First-principles data

We ran SevenNet-0+D3(BJ) (machine-learned potential) on As7 O12 Sb1 in P1 (remark: without LO-TO splitting) and found that its ω$_{max}$(Γ) is 698 1/cm.